Simulation summary

Formula, Case, Functional, Remark, Classical turning point at 1 eV [Å], Classical turning point at 3 eV [Å], Classical turning point at 10 eV [Å], Classical turning point at 30 eV [Å], Classical turning point at 100 eV [Å]
single gas-phase pair of neutral Pd and Pt atoms, "lowest electronic state found, head-on collision, vs. center-of-mass energy", scalar-relativistic CCSD(T), "not checked against measurements; lacks spin-orbit coupling, which matters here", 1.928, 1.844, 1.678, 1.472, 1.213
single gas-phase pair of neutral Fe and Ir atoms, "lowest electronic state found, head-on collision, vs. center-of-mass energy", scalar-relativistic ωB97M-V, "not checked against measurements; lacks spin-orbit coupling, which matters here", 1.749, 1.660, 1.490, 1.287, 1.062